{"formula": "Ta4W", "sg": "I4/m", "xc": "r²SCAN", "bulk modulus B0 [GPa]": 219}
{"formula": "Ti3Cu", "sg": "P4/mmm", "xc": "r²SCAN", "bulk modulus B0 [GPa]": 126}
{"formula": "rhombohedral LiYS2", "sg": "R-3m, #166", "xc": "r²SCAN+rVV10", "bulk modulus B0 [GPa]": 54}
{"formula": "hexagonal Y3IrGa3Ge2", "sg": "P-62m, #189", "xc": "r²SCAN", "bulk modulus B0 [GPa]": 99}